formula, symmetry, system, method, remark, result
Cl atom loss from gaseous InCl(NH3) to form In(NH3), -, -, r2SCAN-D4//ωB97X-D3(BJ), not checked against measurements, BDE(0 K) 4.58 eV
gas-phase conversion of TaCl5 to Ta(NH2NH)Cl4 via protonolysis by N2H4 with release of HCl, -, -, transition-state theory with Eckart tunneling on PW6B95-D3(BJ)//ωB97X-D3(BJ), "the same calculation in ωB97M-V missed its lab check on rates; overstated, as the saddle lies below the reactants", log10 of the high-pressure-limit rate constant (cm³ molecule⁻¹ s⁻¹) at 100 °C -15.0; log10 of the high-pressure-limit rate constant (cm³ molecule⁻¹ s⁻¹) at 200 °C -15.1; log10 of the high-pressure-limit rate constant (cm³ molecule⁻¹ s⁻¹) at 300 °C -15.1; log10 of the high-pressure-limit rate constant (cm³ molecule⁻¹ s⁻¹) at 400 °C -15.1
clean Si(100)-p(2×2) with buckled dimers, -, "Si atom (in Cl3Si; bonded to 3 Cl, and to Si of the surface) of reacted SiCl4 (split into Cl3Si (on Si) and Cl (on Si)), 0.85 nm⁻² coverage", HSE06 ΔSCF on r2SCAN+rVV10 geometries, "its lab check passed, but had no case like this; other products may be lower", "Si 2p3/2 core-level binding energy (CLBE, from the surface's pre-adsorption vacuum level, aligned to one measured peak) 107.45 eV; ΔEB(Si 2p3/2) relative to the substrate line 3.15 eV"
"amorphous mixed oxide of indium, gallium and zinc in the atomic proportions 1:4:1", -, "O atom (bonded to 3 Ga; 3.17 Å from the defect) at an O vacancy holding one H (charge +1; as H on metal; the missing O was bonded to 1 In and 2 Ga; nearest metals Zn at 2.0 Å, In at 2.3 Å, Ga at 2.7 Å, Ga at 3.1 Å and Ga at 3.4 Å)", r²SCAN, "not checked against measurements; a learned potential made the glass; includes a lasting rearrangement of the glass; without the cell's charged background, about 0.2 eV higher per unit of positive charge; with the core hole its sign may differ", initial-state ΔBE(O 1s) vs. the O mean in the defect-free film 0.91 eV; initial-state O 1s core-level shift (CLS) from the same atom's binding energy in the pristine structure -0.04 eV
Al(100) substrate with a pseudomorphic Pd coating, -, -, GGA-PBEsol, the same calculation in r2SCAN+rVV10 missed its lab check on wetting, "formation energy per atom of monolayer 1 relative to the unstrained bulk metal (negative = wetting) -1.04 eV; film growth energy per atom for monolayer 2, referenced to the relaxed bulk metal 0.23 eV; film growth energy per atom for monolayer 3, referenced to the relaxed bulk metal 0.08 eV; γ(1 ML/substrate) − γ(bare substrate), with μ_metal = E_bulk -2.07 J m-2; Eb per atom at 1 ML vs. free atoms (positive = bound) 5.49 eV; first-monolayer subsurface energy relative to the surface overlayer, per atom (negative if burial is favoured) -0.42 eV"
gaseous Ti(iPr)(OMe)3, -, name: isopropyltrimethoxotitanium, ωB97X-D3(BJ), -, zero-point energy 5.947 eV
3C-silicon carbide, No. 216, "magnesium atom occupying a silicon lattice site, global-minimum configuration found for each charge state", DD-r2SCAN, not checked against measurements, lowest eigenvalue of the elastic dipole tensor in charge state 0 (positive for lattice expansion) 8.8 eV; intermediate eigenvalue of the elastic dipole tensor in charge state 0 (positive for lattice expansion) 9.2 eV; largest eigenvalue of the defect force-dipole tensor at charge 0 (positive when the defect expands the lattice) 15.0 eV
gas-phase dissociative electron attachment e⁻ + BH2Ph → BH2⁻ + Ph, -, -, r2SCAN-D4//ωB97X-D3(BJ), not checked against measurements; a ground state's spin is unsure, thermodynamic threshold (T = 0 K) 4.33 eV
"bare TiN(111), ending in Ti", -, surface Ti atom (bonded to 6 N; 2.3 Å below the surface's top heavy atom; one of 12 alike), r2SCAN+rVV10, -, minimum bond distance r_min(Ti–N) 2.11 angstrom; longest Ti–N bond 2.12 angstrom
gaseous Ti(NCO)(OMe)3, -, name: (isocyanato)trimethoxotitanium, ωB97M-V without VV10//ωB97X-D3(BJ), not checked against measurements, mean static electronic polarizability ⟨α⟩ 17.2 Å^3
monoclinic hafnium oxide, No. 14, "fluorine interstitial, overall spin moment 2 μB when the defect charge is +1, 1 μB when it is 0, metastable arrangement when it is +1", DD-r2SCAN, the same atoms are lower as another defect; such values missed their lab check, vertical photoluminescence energy for electron capture at charge +1 4.44 eV
Al(MeCp)I2 adsorbed on Al/Sc-terminated Al3Sc(111), -, -, r2SCAN+rVV10//rev-vdW-DF2, the same calculation in rev-vdW-DF2 missed its lab check on binding energies, "harmonic-oscillator adsorption free energy at 10 Pa, 200 °C -1.05 eV; harmonic-oscillator adsorption free energy at 10 Pa, 300 °C -0.77 eV; harmonic-oscillator adsorption free energy at 10 Pa, 400 °C -0.50 eV"
anatase-phase TiO2 doped with 3 Ti-site and 1 interstitial Sc per 12-formula-unit cell, -, "stress-free P1 cell, most stable atomic arrangement found, axes from the ideal anatase lattice (a ≤ b), evaluated for a single domain at 0 K with strain clamped", GGA-PBEsol, "the same calculation in r2SCAN+rVV10 missed its lab check; seems to include a switch that may be irreversible; the cell is polar, so this may be a frozen ferroelectric's response", "dielectric constant along b between fields of ±1 MV/cm 108; field-induced polarization at 1 MV/cm along the b axis, for the stiffer field polarity 4.56 μC/cm²; energy stored per unit volume in a 1 MV/cm field along the stiffer of the ±b directions 2.19 J/cm³; induced dipole moment per unit volume at 1 MV/cm along the dielectrically softer sense of b 14.30 μC/cm²; b-axis energy storage density (ESD) at 1 MV/cm in the softer sense 3.35 J/cm³"
amorphous InGaZnO4 of low density (4.75 g/cm³), -, "O atom (bonded to 1 In and 2 Ga; 2.97 Å from the defect) at an O vacancy (charge +2; the missing O was bonded to 2 In and 1 Ga; nearest metals In at 1.9 Å, In at 2.5 Å, Ga at 2.7 Å, Ga at 3.4 Å and In at 3.8 Å)", HSE06 on r2SCAN geometries, such values missed their lab check; a learned potential made the glass, nuclear quadrupole coupling constant C_Q of ¹⁷O 5.01 MHz
single Pt atom adsorbed on a suspended 2H-MoTe2 monolayer, -, -, HSE, the same atoms are lower as another defect; a hybrid suits the metal reservoir poorly; not checked against measurements, "defect formation energy in the neutral charge state, with the Pt chemical potential set by fcc Pt 2.03 eV"
cyclo[C(CH2CH3)(SiH3)CHCHCHCH] adsorbed on Ni-terminated δ-Ni2Si(100) (axes b < a < c), -, -, r2SCAN+rVV10//rev-vdW-DF2, the same calculation in rev-vdW-DF2 missed its lab check, "adsorption energy E_ads (negative = bound) -3.50 eV; formation energy E_f with respect to gaseous CH4, SiH4 and H2 4.67 eV"
In2O3 (amorphous), -, "O atom (bonded to 4 In; 2.87 Å from the defect) at an O vacancy holding one H (charge +1; as H on metal; the missing O was bonded to 3 In; nearest metals In at 1.6 Å, In at 2.2 Å, In at 2.4 Å, In at 3.1 Å and In at 3.8 Å)", HSE06 on r2SCAN geometries, such values missed their lab check; a learned potential made the glass; includes a lasting rearrangement of the glass, nuclear quadrupole coupling constant C_Q of ¹⁷O 1.11 MHz
"bare Si0.5Ge0.5(100), with buckled dimers (p(2×2))", -, "reaction SiH2Cl2 → SiH2Cl* + Cl*, 1.22 nm² cell, gas at 10 Pa", transition-state theory on HSE06-D3(BJ)//r2SCAN+rVV10, "r2SCAN+rVV10 missed its lab check on sticking probabilities; a by-product's leaving isn't counted; a lower path may exist; a lower, reacted state exists; one random arrangement of the alloy; the product can fall back, so it assumes a further step that takes 1 s", "lg(r_net / s⁻¹) per site, competing pathways excluded, T = 150 °C 4.3; lg(r_net / s⁻¹) per site, competing pathways excluded, T = 250 °C 3.8; lg(r_net / s⁻¹) per site, competing pathways excluded, T = 350 °C 3.1; lg(r_net / s⁻¹) per site, competing pathways excluded, T = 450 °C 1.5"
gas-phase dissociative electron attachment e⁻ + Si(allyl)(OMe)3 → Si(allyl)(OMe)2 + OCH3⁻, -, -, B2GP-PLYP-D3(BJ)//ωB97X-D3(BJ), not checked against measurements, thermodynamic threshold (T = 0 K) 3.64 eV
aqueous cleavage of the Si-H bond of Si(SiH3)3-H (a cluster model of silicon) by HO2⁻ (keeping its O-O bond), -, "1 M etchant, 3 more waters treated explicitly, associative channel", PBE0-D3(BJ)/SMD//B3LYP-D4, this method missed its lab check, "free energy of activation ΔG_act (25 °C, max. rise from reactants or any prior minimum) 74.5 kJ/mol; log10 of the Eyring rate constant per bond (s⁻¹) at 25 °C and 1 M etchant -0.3"
"vacancy-compensated In-doped Hf0.5Zr0.5O2 in the antipolar Pbca structure, 12.5% In on cation sites, 3.12% V_O on O sites", -, "cell and ions relaxed to zero stress, single Hf14Zr14In4O62 SQS cell", DFT-LDA, not checked against measurements, relative energy with respect to the ferroelectric Pca2_1 phase -8.2 meV per formula unit
a free-standing (0001) film of 3 cation layers cut from wurtzite (P63mc) ZnO, -, "bare, faces named by its polarization as cut", r2SCAN+rVV10, "not checked against measurements; the film left that phase as it relaxed, and what it became depends on the search", average bond length of 3-fold coordinated O at the positive polar surface 1.87 angstrom; average Bader charge on O atoms bonded to 3 cations at the positively polarized surface -1.26 e
gas-phase reaction Fe(C6H6)(dmbd) → Fe(dmbd) + C6H6, -, "dmbd: 2,3-dimethylbutadiene", ωB97M-V//PBE0-D3(BJ), "not checked against measurements; unsure, as CCSD(T) disagrees", BDE at 298 K 183.1 kJ/mol; Gibbs free energy change of the reaction at 298 K and 1 bar 120 kJ/mol; Gibbs free energy change of the reaction at 500 K and 1 bar 76 kJ/mol; Gibbs free energy change of the reaction at 700 K and 1 bar 34 kJ/mol
WOCl2 adsorbed on W(110), -, -, detailed balance with unit sticking on r2SCAN+rVV10//rev-vdW-DF2, "the same calculation in rev-vdW-DF2 missed its lab check on binding energies; may be bound too weakly, as this method favours another spin; some starts fell apart, so it may be short-lived", log10(kd/s⁻¹) for desorption at 200 °C -39.3; log10(kd/s⁻¹) for desorption at 300 °C -29.2; log10(kd/s⁻¹) for desorption at 400 °C -22.2
reaction Co(tmeda)Cl2* + SiI3* → Co(tmeda)Cl* + SiClI3* on Co/Si-terminated CoSi(100), -, tmeda: tetramethylethylenediamine, harmonic transition-state theory on RPBE//rev-vdW-DF2, "an adsorbate has partly split; close to its periodic image, so may depend on the cell's size; the barrier may be too low, as DFT didn't follow the whole path; the barrier may be far too high, as the path may not begin at the reactant's lowest pose", "lg(k_rev/s⁻¹) at 300 °C, site-normalised, unit coverages 4.3"
gas-phase dissociative ionization e⁻ + LaMe3 → LaMe2⁺ + CH3 + 2 e⁻, -, -, CCSD(T)//ωB97X-D3(BJ), not checked against measurements, thermodynamic threshold (T = 0 K) 7.91 eV
clean Co(0001) surface, -, "surface Co atom (bonded to 9 Co, and to O and C of the adsorbate; 0.1 Å above the adsorbate-free surface's top heavy atom; one of 2 alike) beside reacted W(CO)6 (split into C5O5W (on Co) and CO (on Co)), 1.19 nm⁻² coverage", r2SCAN+rVV10, other products may be lower, shortest Co-Co bond distance 2.40 angstrom; longest Co–Co bond length 2.52 angstrom; surface–adsorbate Co–O bond length 2.15 angstrom; surface–adsorbate Co–C bond length 2.38 angstrom
gaseous TaCl2, -, -, ωB97M-V//PBE0-D3(BJ), a ground state's spin is unsure, ground-state spin multiplicity (2S+1) 4
SiI3CH3 adsorbed on Si-terminated PtSi(011) (axes b < a < c), -, -, rev-vdW-DF2, -, internal C-H bond length of the adsorbate 1.10 angstrom; internal C-Si bond length of the adsorbate 1.86 angstrom; longest Si-I bond length in the adsorbate 2.48 angstrom
"polar orthorhombic (Pca2_1) ZrO2, Y on 3.12% of cation sites, Ga on 3.12% of cation sites, compensating O vacancies on 1.56% of O sites", -, "stress-free, single Zr30YGaO63 special quasirandom structure, collective polarization reversal through the Pbcm intermediate with oxygen crossing the cation planes", r2SCAN+rVV10, not checked against measurements, "activation barrier for ferroelectric switching 118.8 meV per formula unit; relative energy of the reversed state (initial state = 0, dopants not redistributed) 3.1 meV per formula unit; half the switched polarization along c 68.0 μC/cm²"
"Mo-substituted β-Ga2O3 (C2/m, Mo on Ga sites, Mo/(Mo+Ga) = 8.33 at.%, 3.2×10²¹ cm⁻³)", -, "periodic supercell, dopant charge state q = 0, site next to 6 O, undoped r2SCAN cell parameters, SOC not included", TASK on r2SCAN geometries, not checked against measurements, theoretical mean energy of the second-lowest majority-spin impurity band in the gap (above the valence band edge) 2.94 eV; theoretical bottom of the second-lowest majority-spin impurity band in the gap (above the valence band edge) 2.85 eV; theoretical top of the second-lowest majority-spin impurity band in the gap (above the valence band edge) 3.01 eV; filling of the second-lowest majority-spin impurity band in the gap 100 %; share on Mo of the second-lowest majority-spin impurity band in the gap 79 %; contribution of the neighbors of Mo to the second-lowest majority-spin impurity band in the gap 15 %
C-doped Σ7 (321)[-111] symmetric tilt grain boundary of bcc Mo, -, "interstitial solute, areal density 1.08 nm⁻²", LAK + Landauer transport, the same calculation in r2SCAN missed its lab check on pure metals' clean boundaries; may not be converged, segregation-induced change in GB specific resistance 0.003 fΩ m²; area-normalized resistance 0.805 fΩ m²; mean reflection coefficient for electrons 48.0 %; conductance per area from the Landauer formula 0.5963 ×10¹⁵ S/m²